{"formula": "clean RuAl(110) surface", "case": "surface Ru atom (bonded to 6 Al and 4 Ru, and to Cl of the adsorbate; 0.1 Å above the adsorbate-free surface's top heavy atom; one of 2 alike) beside reacted SiH3Cl (split into SiH (on Ru), 2 × H (on Ru) and Cl (on Al and Ru)), adsorption density 1.00 nm⁻²", "xc": "r2SCAN ΔSCF on r2SCAN+rVV10 geometries", "remark": "its lab check passed, but had no case like this; other products may be lower", "XPS chemical shift of Ru 3d5/2 from the substrate component [eV]": 0.00, "initial-state contribution to the Ru 3d5/2 core-level shift relative to the substrate peak [eV]": 0.13, "Ru 3d5/2 XPS shift due to final-state effects, measured from the substrate's own peak [eV]": -0.13}